tetragonal germanium dioxide, Tc replacing Ge, charge 0, spin 3/2, about D2h symmetry, nucleus: Ge with 6 O at 1.86 to 1.92 Å, 2.92 Å from the atom with the most spin, mean of 2 alike by r2SCAN on HSE06 geometries (remark: the isotropic part lacks core polarization) => isotropic ⁷³Ge hyperfine coupling a -11.6 MHz, axial ⁷³Ge hyperfine coupling b (A∥ = a + 2b) -0.25 MHz
germanium (Ge), vanadium interstitial, at the measured lattice, charge +1, spin 2, about Td symmetry, nucleus: Ge with 4 Ge at 2.45 Å, 4.71 Å from the atom with the most spin, mean of 12 alike by DD-PBE0 on HSE06 geometries (remark: a mean over unlike nuclei or directions; the isotropic part lacks core polarization) => isotropic ⁷³Ge hyperfine coupling a -2.02 MHz, axial ⁷³Ge hyperfine coupling b (A∥ = a + 2b) -0.01 MHz
zincblende SiGe in F-43m, Ga replacing Si adjacent to a H interstitial, an ordered alloy, charge -1, spin 1/2, about Cs symmetry, nucleus: Ge with 1 H at 1.72 Å, 2 Si at 2.36 Å and 1 Ga at 2.40 Å, 3.29 Å from the atom with the most spin by DD-PBE0 on HSE06 geometries (remark: this charge is never the stable one; probably depends on the cell's size; the isotropic part lacks core polarization) => isotropic ⁷³Ge hyperfine coupling a -21.8 MHz, axial ⁷³Ge hyperfine coupling b (A∥ = a + 2b) -7.48 MHz